* TiNb₃C₂P₂ [P3m1]: MACE-MPA-0 (machine-learned potential) B0 231 GPa
* Hf2NbMo3 [R-3m]: r²SCAN B0 191 GPa